Compound  Space group  Method  Theoretical minimum direct band gap [eV]
Ba₂SrTi₃O₉  P4mm, no. 99  DFT-HSE06  3.707